Computed values

crystal  space group  functional  result
orthorhombic Ti₃Mn  Cmcm  r2SCAN meta-GGA  average Bader charge of Ti 0.48 e; average Bader charge of Mn -1.44 e
trigonal AcGeMoO₆  P312  r2SCAN+U  average Bader charge of Ac 2.43 e; average Bader charge of Ge 2.53 e; average Bader charge of Mo 2.66 e; average Bader charge of O -1.27 e
tetragonal ThPd₅Cu₂  I4/mmm  r2SCAN meta-GGA  average Bader charge of Th 1.81 e; average Bader charge of Pd -0.44 e; average Bader charge of Cu 0.20 e
cubic ErCu₂In  Fm3̄m  r2SCAN meta-GGA  average Bader charge of Er 1.48 e; average Bader charge of Cu -0.64 e; average Bader charge of In -0.21 e
Tl4Bi3InS8  R-3m  r2SCAN+rVV10  average Bader charge of Tl 0.61 e; average Bader charge of Bi 1.35 e; average Bader charge of In 1.42 e; average Bader charge of S -0.99 e
cubic perovskite CsHgF₃  -  r2SCAN meta-GGA  average Bader charge of Cs 0.92 e; average Bader charge of Hg 1.32 e; average Bader charge of F -0.75 e
A15 Nb₃Si  -  r2SCAN meta-GGA  average Bader charge of Nb 0.42 e; average Bader charge of Si -1.25 e
monoclinic Ce₂AlVO₆  P2₁/c  r2SCAN+U  average Bader charge of Ce 2.13 e; average Bader charge of Al 2.59 e; average Bader charge of V 1.93 e; average Bader charge of O -1.46 e
MgMnHfSe4  Imma  r2SCAN meta-GGA  average Bader charge of Mg 1.65 e; average Bader charge of Mn 1.21 e; average Bader charge of Hf 2.15 e; average Bader charge of Se -1.25 e
trigonal Tl₃Cd₂NiF₉  P3̄m1  r2SCAN+U  average Bader charge of Tl 0.89 e; average Bader charge of Cd 1.50 e; average Bader charge of Ni 1.50 e; average Bader charge of F -0.79 e
Ta2Pd8Al  Immm  r2SCAN meta-GGA  average Bader charge of Ta 1.60 e; average Bader charge of Pd -0.65 e; average Bader charge of Al 1.97 e
triclinic C₁₃H₁₁CuN₃O₆  P1̄  r2SCAN+rVV10  average Bader charge of Cu 1.17 e; average Bader charge of C 0.48 e; average Bader charge of O -1.16 e; average Bader charge of N -1.10 e; average Bader charge of H 0.26 e
hexagonal ReOs₃  P6₃/mmc  r2SCAN meta-GGA  average Bader charge of Re 0.51 e; average Bader charge of Os -0.17 e
orthorhombic C₅H₄N₄S  Ibam  r2SCAN+rVV10  average Bader charge of C 0.58 e; average Bader charge of H 0.34 e; average Bader charge of N -1.08 e; average Bader charge of S 0.06 e
tetragonal Zr₅TiPd₄  P4/mmm  r2SCAN meta-GGA  average Bader charge of Zr 1.11 e; average Bader charge of Ti 0.32 e; average Bader charge of Pd -1.47 e
cubic Zn₄TeSe₃  P4̄3m  r2SCAN+rVV10  average Bader charge of Zn 0.77 e; average Bader charge of Te -0.59 e; average Bader charge of Se -0.83 e
tetragonal Zr₂Pd₂Ag₂InAl  P4̄m2  r2SCAN meta-GGA  average Bader charge of Zr 1.62 e; average Bader charge of Pd -1.36 e; average Bader charge of Ag -0.82 e; average Bader charge of In 0.09 e; average Bader charge of Al 1.02 e
Cu2HgF8  P4/mcc  r2SCAN meta-GGA  average Bader charge of Cu 1.59 e; average Bader charge of Hg 1.47 e; average Bader charge of F -0.58 e
CoRh2Ga3  P4/mmm  r2SCAN meta-GGA  average Bader charge of Co -0.26 e; average Bader charge of Rh -0.69 e; average Bader charge of Ga 0.55 e
monoclinic Rb₃Tl₂US₆  C2/m  r2SCAN+rVV10  average Bader charge of Rb 0.80 e; average Bader charge of Tl 0.69 e; average Bader charge of U 2.19 e; average Bader charge of S -1.00 e
Hf4ZnC2N  R-3m  r2SCAN meta-GGA  average Bader charge of Hf 1.86 e; average Bader charge of Zn -1.09 e; average Bader charge of C -2.20 e; average Bader charge of N -1.93 e
RhAu2Zn2  Cmmm  r2SCAN meta-GGA  average Bader charge of Rh -0.51 e; average Bader charge of Au -0.31 e; average Bader charge of Zn 0.57 e
orthorhombic MgTl₂Po₂  Ibam  r2SCAN+rVV10  average Bader charge of Mg 1.55 e; average Bader charge of Tl 0.36 e; average Bader charge of Po -1.14 e
orthorhombic Sr₆Au₂Ga  Fmmm  r2SCAN+rVV10  average Bader charge of Sr 1.03 e; average Bader charge of Au -2.09 e; average Bader charge of Ga -1.97 e